Computed values

- dissociation step *CHCCHCC → *CCHCC + *CH on the (0001) facet of Ru: rev-vdW-DF2 length of the breaking C-C bond at the TS 2.03 angstrom, magnitude of the imaginary frequency at the transition state in the rigid-slab approximation 432 cm⁻¹, transition-state net Bader charge of the adsorbate -1.36 e, ZPE(TS) − ZPE(reactant state) -0.09 eV
- one Rh atom on defect-free freestanding single-layer 1T-PtSe2: HSE06+rVV10 on r2SCAN+rVV10 geometries (remark: not checked against measurements; may not be converged; a trap on the path costs more to leave) through-sheet diffusion barrier from where the atom lands 1.58 eV